DFT results

Formula & Symmetry & Case & Method & Remark & Result \\
\hline
the gas-phase ion-pair formation e⁻ + Cr(CO)5(NH3) → Cr(CO)4(NH3)⁻ + CO⁺ + e⁻ & - & - & PBE0-D3(BJ)//ωB97X-D3(BJ) & not checked against measurements & thermochemical threshold energy at 0 K 14.41 eV \\
bare GaSb(110) & - & etch step *SbH2 + *SbH → *Sb + SbH3(g) (SbH3 forming from SbH2 and a neighbouring SbH; once the site has reacted with 3 HCl), 1.58 nm² cell & r²SCAN+rVV10 & its k-points omit Γ, so the gap may be too wide; the initial surface may have a lower form & highest occupied level of the slab (before the step, relative to vacuum) -5.62 eV; lowest unoccupied level of the slab (before the step, relative to vacuum) -4.30 eV \\
amorphous phase of In-Ga-Zn-O with 2:1:2 cation stoichiometry & - & In atom (bonded to 5 O; to 6 O without the defect; 2.17 Å from the defect) at an O vacancy (charge +2; the missing O was bonded to 2 In and 1 Zn; nearest metals In at 2.2 Å, In at 2.3 Å, Zn at 2.5 Å, Zn at 2.9 Å and Ga at 3.5 Å) & r²SCAN & such values missed their lab check, which had only other elements; a learned potential made the glass & quadrupole coupling C_Q of ¹¹⁵In 224 MHz; field-gradient asymmetry η 0.34 \\
5-atom Re cluster on θ-TaN(0001) with a full layer of NH in the sites of the next N & - & lowest-energy non-flat-lying structure & GGA-PBEsol & an idealized termination & shortest Re-Re distance within the cluster 2.26 Å; shortest distance to a surface N atom 2.04 Å; net Bader charge on the cluster 1.21 e; net Hirshfeld spin moment on the cluster 1.8 μB; adhesion energy against the free cluster frozen in this shape (positive if bound) 6.35 eV \\
V_Ga near the HfO$_{2}$/GaN(0001) interface & - & 0.9 Å into the GaN from interface 1 (Ga-face (0001) GaN against HfO$_{2}$), site bonded to 3 N + 1 O & HSE & one site in one model; the defect moves or rebonds away from this site; this method missed its lab check & isotropic N-14 hyperfine coupling of the atom with the most spin (charge state +2) 45.5 MHz \\
wurtzite GaN & P63mc & Ca on Ga's site next to Si on Ga's site, charge +1, spin 1/2, about C1 symmetry, nucleus: Ca with 4 N at 2.20 to 2.26 Å, part of the defect, 2.26 Å from the atom with the most spin & HSE & - & quadrupole coupling eQVzz/h of ⁴³Ca -2.75 MHz; field-gradient asymmetry η 0.32; net spin on the atom (in its Voronoi cell) 0.043 electrons; net s spin on the atom (in its PAW sphere) 0.005 electrons; net p spin on the atom (in its PAW sphere) 0.011 electrons; net d spin on the atom (in its PAW sphere) 0.027 electrons \\
α-cristobalite SiO2(101) with 4.9 single silanols per nm² & - & band of the O-H stretch of weakly hydrogen-bonded OH bonded to Al and Si (one mode per cell) at the reacting site after the step O-SiMe3* + AlMe2(OiPr) → O-AlMe(OiPr)* + SiMe4 (earlier: SiMe3(NMe2) binds at O-H and loses NMe2 as HNMe2), 1.6 nm² cell & r²SCAN+rVV10 & the product may have lower forms & mean length of the stretching bonds 0.974 Å; Cartesian force constant between the bond's two atoms (along the bond) 44.7 eV/Å²; hydrogen-bond length from H to O 2.40 Å \\
α-Al$_{2}$O$_{3}$ & - & chlorine–chlorine defect pair (ClO–ClO), charge +1, spin 1/2, about C1 symmetry, nucleus: O with 4 Al at 1.84 to 1.97 Å, 2.6 Å from the atom with the most spin & HSE & this charge is never the stable one & net p spin on the atom (in its PAW sphere) 0.054 electrons \\